r2SCAN+U+rVV10 run on MnGa2Br6Cl2 [C2/m] finished: energy above hull = 9 meV/atom, density = 3.80 g/cm³
r2SCAN run on TbCo2Ge2 [I4/mmm] (remark: metallic, and in good metals electrons carry most of the heat) finished: bulk over shear modulus = 1.67, longitudinal sound speed = 5.01 km/s, transverse sound speed = 2.89 km/s, mean sound speed = 3.21 km/s, Debye temperature = 380 K, minimum lattice thermal conductivity = 0.95 W/(m K)
r2SCAN run on MgZn3 [P63/mmc] finished: interband ε2 (3 eV) = 17, interband ε2 (5 eV) = 2.2
r2SCAN run on CaNiAg [Imma] finished: electrons per atom (filled shells, Ni 3d) = 9.1, band centre from the Fermi level (filled shells, Ni 3d) = -1.29 eV, electrons per atom (filled shells, Ag 4d) = 9.8, band centre from the Fermi level (filled shells, Ag 4d) = -5.33 eV
r2SCAN run on Sr2Pt4AlSi3 [P-4m2] (remark: metallic, and in good metals electrons carry most of the heat) finished: bulk over shear modulus = 3.32, longitudinal sound speed = 4.25 km/s, transverse sound speed = 1.97 km/s, mean sound speed = 2.22 km/s, Debye temperature = 249 K, minimum lattice thermal conductivity = 0.65 W/(m K)
r2SCAN run on Y4ZrCo5 [P4/mmm] finished: mean Bader basin volume (Y) = 15.7 Å³, mean Bader basin volume (Zr) = 15.1 Å³, mean Bader basin volume (Co) = 22.0 Å³
r2SCAN+U run on Sr2Fe(PO4)3 [C2/c] finished: net magnetic moment = 0.00 μB/atom
r2SCAN run on FeNi4Al5 [P4/mmm] finished: nearest neighbours (Ni–Al) = 2.47 Å, nearest neighbours (Fe–Al) = 2.55 Å